SnMgNa2Br6 in R3 by GGA-PBEsol (remark: without LO-TO splitting) => top zone-centre optical mode 212 1/cm
InSc2YN4 in P4/mmm, +2% biaxial strain in the (001) plane by GGA-PBEsol (remark: without LO-TO splitting) => top zone-centre optical mode 541 1/cm
Hf2Si in I4/mcm, -1.2% biaxial strain in the (001) plane by BEEF-vdW (remark: without LO-TO splitting) => top zone-centre optical mode 355 1/cm
GaAu2Y3 in P4/mmm by MACE-MPA-0 (machine-learned potential) (remark: without LO-TO splitting) => top zone-centre optical mode 144 1/cm
AuAgPt8 in P2/m by SevenNet-l3i5 (machine-learned potential) (remark: without LO-TO splitting) => top zone-centre optical mode 185 1/cm
CoSi2 in I4/mcm, at 1.5 GPa by optB88-vdW (remark: without LO-TO splitting) => top zone-centre optical mode 412 1/cm
ThCd2S4 in Cmmm by r²SCAN (remark: without LO-TO splitting) => top zone-centre optical mode 292 1/cm
PtRhB2 in I-4m2, at 4.5 GPa by GGA-PBEsol (remark: without LO-TO splitting) => top zone-centre optical mode 835 1/cm
VAu3Se4 in P-43m by WC (remark: without LO-TO splitting) => top zone-centre optical mode 279 1/cm
CaTiF6 in Fm-3m by r²SCAN (remark: without LO-TO splitting) => top zone-centre optical mode 655 1/cm
WNbGeC3 in P3m1 by r²SCAN (remark: without LO-TO splitting) => top zone-centre optical mode 679 1/cm
CdSnO3 in Cmcm, on the lattice of SrSnO3 by HISS (remark: without LO-TO splitting) => top zone-centre optical mode 644 1/cm
InBaSr2 in P4mm, on the lattice of Sr2BaAl by r²SCAN (remark: without LO-TO splitting) => top zone-centre optical mode 106 1/cm
Cu2CdGeS2Se2 in Fmm2 by GGA-PBEsol (remark: without LO-TO splitting) => top zone-centre optical mode 333 1/cm
AlSc3N4 in I4/mmm by GGA-PBEsol (remark: without LO-TO splitting) => top zone-centre optical mode 596 1/cm
Sc4HgAs4Se in R3m by GGA-PBEsol (remark: without LO-TO splitting) => top zone-centre optical mode 295 1/cm